First-principles data

The reaction Si-O + CH3OH → Si-OCH3 + H-O of one molecule with one Si-O bond in organosilicate glass (SiCOH) in porous form (methyl:Si = 2:3, cell formula Si27C18O45H54) (at one typical 1.62 Å bond, attacked Si bonded to 3 O and 1 C, leaving O bonded to 2 Si at 150° to the bond, before the molecule arrives) was studied in r2SCAN+rVV10 (remark: the glass is a bond-switching model), where its Bader charge on the attacked Si atom equals 3.16 e and its QTAIM charge of the leaving O atom equals -1.64 e.